DFT results

According to HSE06 hybrid DFT, C on O's site with added H near the interface of amorphous SiO₂ on amorphous InGaZnO₄ (model 2) (1.7 angstroms inside the SiO₂ (amorphous) from interface 1) (remark: one site in one model; not checked against measurements) has a passivation reaction energy (negative if exothermic) exchanging atoms with H2 molecules (Fermi level at mid-gap of amorphous InGaZnO4) of -1.28 eV.
According to HSE06 hybrid DFT, oxygen vacancy with incorporated hydrogen near the interface between amorphous Al₂O₃ and the amorphous InGaZnO₄ beneath it (2.4 angstroms inside the InGaZnO₄ (amorphous) from interface 1) (remark: one site in one model; a nearby site is lower; a lower state of another sort isn't counted; a lower structure may be missing; the passivant doesn't stay bonded at the defect; includes a wider rearrangement of the stack; not checked against measurements) has a passivation reaction energy (negative if exothermic) exchanging atoms with H2 molecules (Fermi level at mid-gap of amorphous InGaZnO4) of -2.45 eV.